DFT results

According to r2SCAN, a substitutional O impurity at the N site adjacent to a substitutional O impurity at the N site (ON–ON) in aluminum nitride (AlN) (charge 0, C1 symmetry, atom: the defect's O with the shorter distance to its nearest Al, with 3 Al as neighbours) has an on-site force constant along the stiffest axis (all other atoms fixed) of 23.2 eV/Å², an on-site force constant along the intermediate principal axis (all other atoms fixed) of 21.7 eV/Å² and a lowest eigenvalue of the single-atom Hessian (all other atoms frozen) of 7.41 eV/Å². At the r2SCAN level, an O interstitial defect adjacent to a substitutional S atom (O_i–S_Ge) in germanium (Ge) (at the measured lattice, charge +2, Cs symmetry, atom: the defect's O, with 2 Ge as neighbours) shows an on-site force constant along the stiffest axis (all other atoms fixed) of 37.7 eV/Å², an on-site force constant along the intermediate principal axis (all other atoms fixed) of 7.97 eV/Å² and a lowest eigenvalue of the single-atom Hessian (all other atoms frozen) of 0.77 eV/Å². At the r2SCAN level, N on O's site next to N on O's site in cubic Sc2O3 (space group Ia-3) (charge +2, C2 symmetry, atom: the other of the defect's two N, with 1 N and 3 Sc as neighbours) shows an on-site force constant along the stiffest axis (all other atoms fixed) of 56.4 eV/Å², an on-site force constant along the intermediate principal axis (all other atoms fixed) of 9.90 eV/Å² and a lowest eigenvalue of the single-atom Hessian (all other atoms frozen) of 3.75 eV/Å². According to r2SCAN, a Li interstitial defect adjacent to a substitutional Ag impurity at the Zn site (Li_i–Ag_Zn) in zinc(II) oxide (ZnO) (charge +1, Cs symmetry, atom: the defect's Li, with 3 O, 5 Zn and 1 Ag as neighbours) has an on-site force constant along the stiffest axis (all other atoms fixed) of 10.4 eV/Å², an on-site force constant along the intermediate principal axis (all other atoms fixed) of 5.31 eV/Å² and a lowest eigenvalue of the single-atom Hessian (all other atoms frozen) of 3.37 eV/Å². At the r2SCAN level, a substitutional N impurity at the O site adjacent to a substitutional N impurity at the O site (NO–NO) in hafnia (HfO2) (space group Pca2_1, No. 29) (charge +4, at a 4-fold site of O, C1 symmetry, atom: one of the defect's two N, with 1 N and 3 Hf as neighbours) shows an on-site force constant along the stiffest axis (all other atoms fixed) of 122.5 eV/Å², an on-site force constant along the intermediate principal axis (all other atoms fixed) of 14.7 eV/Å² and a lowest eigenvalue of the single-atom Hessian (all other atoms frozen) of 3.21 eV/Å². At the r2SCAN level, a B vacancy defect adjacent to a substitutional C impurity at the As site (VB–CAs) in cubic boron arsenide (charge 0, C3v symmetry, atom: the defect's C, with 3 B as neighbours) (remark: a nearby empty level may soften the modes too much; another spin is lower in r2SCAN) shows an on-site force constant along the stiffest axis (all other atoms fixed) of 23.5 eV/Å², an on-site force constant along the intermediate principal axis (all other atoms fixed) of 23.3 eV/Å² and a lowest eigenvalue of the single-atom Hessian (all other atoms frozen) of 12.6 eV/Å². At the r2SCAN level, a substitutional N impurity at the O site adjacent to a substitutional Ga impurity at the Al site (NO–GaAl) in alpha-aluminum oxide (space group R-3c, No. 167) (charge +2, C1 symmetry, atom: the defect's N, with 1 O and 3 Al as neighbours) shows an on-site force constant along the stiffest axis (all other atoms fixed) of 25.2 eV/Å², an on-site force constant along the intermediate principal axis (all other atoms fixed) of 17.7 eV/Å² and a lowest eigenvalue of the single-atom Hessian (all other atoms frozen) of 9.52 eV/Å². At the r2SCAN level, a substitutional O impurity at the N site adjacent to a N-on-B antisite (ON–NB) in h-boron nitride (space group P6_3/mmc, No. 194) (at the measured lattice, charge 0, Cs symmetry, atom: the defect's N, with 2 N as neighbours) shows an on-site force constant along the stiffest axis (all other atoms fixed) of 33.1 eV/Å², an on-site force constant along the intermediate principal axis (all other atoms fixed) of 31.2 eV/Å² and a lowest eigenvalue of the single-atom Hessian (all other atoms frozen) of 10.3 eV/Å².